Formula, Space group, Method, Lattice constant a [Å], Lattice constant c [Å]
Ba₃Ni₂O₅F₂, I4/mmm, PBE+U, 3.942, 23.25
Ta₁₁V₂Co₁₃, R3̄m, PBE, 4.883, 51.66